Calculated properties

AuGaO2 (P4mm) by r2SCAN+D3(BJ) -> average band velocity magnitude at EF 2.203 10⁵ m/s
MoAg (R-3m) by r²SCAN (remark: doubtful) -> average band velocity magnitude at EF 6.360 10⁵ m/s
Au3Cu (Pm-3m), +1.5% biaxial strain in the (001) plane, other dimensions held by PBEsol+D3(BJ) -> average band velocity magnitude at EF 8.979 10⁵ m/s, strain energy Es 7.991 meV/atom, average in-plane stress (tensile positive) 5.536 GPa
Sn2ScIn (Fm-3m) by GGA-PBEsol (remark: doubtful) -> average band velocity magnitude at EF 5.156 10⁵ m/s
MnFeNi (I4mm), +0.75% biaxial strain in the (001) plane by GGA-PBEsol -> average band velocity magnitude at EF 2.528 10⁵ m/s, average in-plane stress (tensile positive) 2.811 GPa
Ag2CuSn (P3m1), at a pressure of 2.5 GPa by WC (remark: doubtful) -> average band velocity magnitude at EF 9.274 10⁵ m/s
NiBN2 (P-6m2) by TPSS (remark: doubtful) -> average band velocity magnitude at EF 3.587 10⁵ m/s
L11 NiCu by r²SCAN -> average band velocity magnitude at EF 4.019 10⁵ m/s, largest single-site spin moment (m_max) 0.533 μB
ordered W0.5Mo0.5N (Pmm2), under uniaxial strain of -2% in the [100] direction by r²SCAN -> average band velocity magnitude at EF 5.538 10⁵ m/s, strain energy Es 8.411 meV/atom, uniaxial stress (tension positive) -12.80 GPa
AlCu (P4/mmm) by GGA-PBE (remark: doubtful) -> average band velocity magnitude at EF 9.011 10⁵ m/s
LaPb2 (P6/mmm) by PW91 (remark: doubtful) -> average band velocity magnitude at EF 4.844 10⁵ m/s
AuIn (P4/mmm), under uniaxial strain of +3% in the [001] direction by r²SCAN (remark: doubtful) -> average band velocity magnitude at EF 12.54 10⁵ m/s
Ru3Co (Pmm2) by LAK (remark: doubtful) -> average band velocity magnitude at EF 3.594 10⁵ m/s
hafnium nitride (P63/mmc), (0001) plane strained biaxially by +1%, remaining dimensions unchanged by PW91 (remark: doubtful) -> average band velocity magnitude at EF 4.707 10⁵ m/s
PbSiBi2 (P3m1) by GGA-PBE -> average band velocity magnitude at EF 7.072 10⁵ m/s
CuZr (Pm-3m), +2% biaxial strain in the (111) plane by LDA+SOC -> average band velocity magnitude at EF 2.932 10⁵ m/s